{"compound": "TaRu16Si15", "space_group": "P4/mmm", "method": "DFT (r2SCAN)", "enthalpy of formation [eV atom⁻¹]": -0.62}